Calculated properties

* Co3Mn5O9 in P21: r²SCAN+U net spin moment 0.35 Bohr magnetons per atom
* SrHoNiH5 in Pbcm, orthorhombic: r2SCAN (remark: 4f moments left out) net spin moment 0.00 Bohr magnetons per atom
* HfTiSn2O6 in R3, rhombohedral: HSE06 net spin moment 0.00 Bohr magnetons per atom
* In2(PO4)F in Pna21, orthorhombic: HSE06 net spin moment 0.00 Bohr magnetons per atom
* BeBCN3 in P63/m, hexagonal: HSE06 net spin moment 0.00 Bohr magnetons per atom
* NaGaI4 in I-4: HSE06 net spin moment 0.00 Bohr magnetons per atom
* Ni6Be5Zn3 in P4/mmm, tetragonal: r2SCAN net spin moment 0.00 Bohr magnetons per atom
* hexagonal tungsten monocarbide: r2SCAN net spin moment 0.00 Bohr magnetons per atom
* BeGa2S4 in I-4: r²SCAN+rVV10 net spin moment 0.00 Bohr magnetons per atom
* Pb2Bi in P-3m1, trigonal: r2SCAN net spin moment 0.00 Bohr magnetons per atom
* RaTcO3 in P63/mmc, hexagonal: r2SCAN net spin moment 0.00 Bohr magnetons per atom
* KTaO2F in P3121, trigonal: r2SCAN net spin moment 0.00 Bohr magnetons per atom
* strontium pernitride (SrN2) in I4/mmm, tetragonal: r²SCAN+rVV10 net spin moment 0.00 Bohr magnetons per atom
* BaHo2NiO5 in Immm, orthorhombic: r2SCAN (remark: 4f moments left out) net spin moment 0.00 Bohr magnetons per atom
* Lu3PtAu2Sn3 in Imm2, orthorhombic: PBEsol net spin moment 0.00 Bohr magnetons per atom
* SrMnO3 in Pm-3m: r²SCAN+U net spin moment 0.00 Bohr magnetons per atom
* ZnInAlAs2Se in Cm: HSE06 net spin moment 0.00 Bohr magnetons per atom
* ScIn2Ga3O9 in P63cm, hexagonal: r2SCAN net spin moment 0.00 Bohr magnetons per atom
* indium(II) sulfide (InS) in Pbca, orthorhombic: r²SCAN+rVV10 net spin moment 0.00 Bohr magnetons per atom
* CaPtSn in F-43m: r2SCAN net spin moment 0.00 Bohr magnetons per atom
* Se11S in C2, monoclinic: r²SCAN+rVV10 net spin moment 0.00 Bohr magnetons per atom
* AlMo(BO3)2 in R-3, rhombohedral: r²SCAN+U net spin moment 0.00 Bohr magnetons per atom
* Ga3S4 in P-3m1, trigonal: r2SCAN net spin moment 0.00 Bohr magnetons per atom
* Ti7Al in P-6m2, hexagonal: r2SCAN net spin moment 0.00 Bohr magnetons per atom